We ran DFT-PBEsol on a rutile TiO$_2$/GeO$_2$ (001) superlattice (2 and 1 cation planes in turn, stress-free, space group P21/c) (remark: not checked against measurements) and found that its lowest zone-center optical phonon (36-atom cell, no LO-TO splitting) is 59 cm-1 and its highest zone-center optical phonon (36-atom cell, no LO-TO splitting) is 793 cm-1.
We ran DFT-r2SCAN on an O atom (bonded to 1 Ga and 2 Zn at 1.82 to 1.97 Å) in am-InGaZnO$_4$ (defect-free, quenched sample 2) (remark: such values missed their lab check; a learned potential made the glass) and found that its quadrupole coupling C_Q of ¹⁷O is 4.02 MHz and its field-gradient asymmetry η is 0.51.
We ran DFT-r2SCAN on the C interstitial in IrSi in #62 (most stable site, C next to 3 Ir and 2 Si, C taken from diamond) (remark: not checked against measurements) and found that its solution energy (without zero-point energy) is 2.52 eV.
When the aqueous equilibrium [Cu(OH)3(H2O)2]⁻ ⇌ [Cu(OH)4]²⁻ + H2O + H⁺ is calculated with PBE0-D3(BJ)/SMD//B3LYP-D4 with 12 explicit outer waters (remark: the same calculation in ωB97M-V/SMD missed its lab check; the method's mean absolute error on like measurements is 2.2 log units), the pKa at 25 °C is 11.3.
We ran PBEsol ΔSCF on r2SCAN+rVV10 geometries on a C atom (in C2F3O2; bonded to 3 F and C) of the adsorbed product of the step OH* + CF3COOH → O2CCF3* + H2O on α-cristobalite SiO2(101) with 4.9 single silanols per nm² (coverage 0.61 per nm²) (remark: not checked against measurements; the product may have lower forms) and found that its core-level C 1s binding-energy shift (relative to C bonded to 3 F and C in gaseous CF3COOH) is -0.68 eV.
When an O atom (bonded to 1 In, 2 Ga and 1 Zn; 2.60 Å from the defect) at interstitial H (charge -1; as H on metal; nearest metals Zn at 1.7 Å, Ga at 1.9 Å, Ga at 2.5 Å, Ga at 2.8 Å and Zn at 3.1 Å) in amorphous oxide with a metal composition of In:Ga:Zn = 1:2:1 is calculated with LAK on r2SCAN geometries (remark: such values missed their lab check; a learned potential made the glass; usually not the lowest form at this charge; includes a lasting rearrangement of the glass), the quadrupole coupling C_Q of ¹⁷O is 1.26 MHz.
When a Zn atom (bonded to 4 O; 3.53 Å from the defect) at interstitial H (charge -1; as H on metal; nearest metals In at 1.8 Å, Ga at 1.9 Å, In at 2.8 Å, In at 3.0 Å and In at 3.2 Å) in amorphous In-Ga-Zn oxide (In:Ga:Zn = 3:1:1) is calculated with HSE06 on r2SCAN geometries (remark: such values missed their lab check; a learned potential made the glass; usually not the lowest form at this charge), the quadrupole coupling C_Q of ⁶⁷Zn is 36.7 MHz.
We ran DFT-r2SCAN on a N–N defect pair ($\mathrm{N_{O}}$–$\mathrm{N_{O}}$) in A-type La$_2$O$_3$ (in its lowest form at each charge) (remark: not checked against measurements) and found that its relaxation volume (charge +2, Fermi level at the valence band top) is 16.8 Å³ and its relaxation volume (charge +2, Fermi level at the conduction band bottom) is 17.4 Å³.